Calculated properties

antiparallel bilayer of GaSe-type InS on ZrSe2 midway between AbC AccA and AbC BaaB stacking, sites labeled bottom to top, uppercase for anions and lowercase for cations, strained to the same lattice parameter / HSE06-D3(BJ) on r2SCAN+rVV10 geometries (remark: not checked against measurements; sensitive to the layer spacing, which this method didn't relax) / energy relative to AbC AccA stacking 29.69 meV per unit cell
bilayer of GaSe-type GaInS2 (S-Ga-In-S from the bottom) on PtSe2 midway between AbC AccA and AbC BaaB stacking, sites labeled bottom to top, uppercase for anions and lowercase for cations, strained to the same lattice parameter / r2SCAN+rVV10 (remark: not checked against measurements) / energy relative to AbC AccA stacking 16.90 meV per unit cell / interlayer separation measured between the facing planes of atoms 3.239 Å / potential step ΔV (upper minus lower vacuum) -319.7 mV
bilayer of GaSe-type Ga2SSe (S-Ga-Ga-Se from the bottom) on ZrS2 midway between AbC AccA and AbC BaaB stacking, sites labeled bottom to top, uppercase for anions and lowercase for cations, strained to the same lattice parameter / LDA (remark: not checked against measurements) / energy relative to AbC AccA stacking 21.88 meV per unit cell / interlayer separation measured between the facing planes of atoms 3.018 Å / potential step ΔV (upper minus lower vacuum) 279.7 mV